Task: estimate the r²SCAN result for Co3MnTe4 [P-43m, cubic].
Answer: electronic DOS at the Fermi energy 0.15 per eV per atom

Q: What does r²SCAN give for La2MgAu4Ga3 [P-4m2, tetragonal]?
A: The gallium 4s occupation number per atom is 1.3, the Ga 4s-band center vs. EF (occupied states) is -6.52 eV, the gallium 4p occupation number per atom is 2.5 and the Ga 4p-band center vs. EF (occupied states) is -2.80 eV.